DFT results

When tetragonal MgCuZn2O4 [I-42m, #121] (at 6 GPa) is calculated with DFT (PBEsol), the volume is 11.3 Å³ per atom.

When cubic Sr2CoPO6 [Fm-3m, #225] is calculated with DFT (PBEsol), the volume is 10.5 Å³ per atom.

When cubic Sc2GeO4 [Fd-3m, #227] is calculated with r2SCAN meta-GGA, the volume is 13.2 Å³ per atom.

We ran DFT (PBEsol) on monoclinic Mg2CdSn3O6 [Cm, #8] and found that its volume is 17.4 Å³ per atom.

We ran CHGNet 0.3.0 (machine-learned potential) on orthorhombic cobalt digermanide [Cmce, #64] and found that its volume is 14.7 Å³ per atom.

We ran r2SCAN+D3(BJ) on monoclinic FeNb2S6 [Cm, #8] and found that its volume is 18.2 Å³ per atom.

We ran rev-vdW-DF2 on VClBr3 [Pmn21] and found that its volume is 32.0 Å³ per atom.

When monoclinic Na4GaCl5 [C2/m, #12] is calculated with DFT-LDA, the volume is 21.6 Å³ per atom.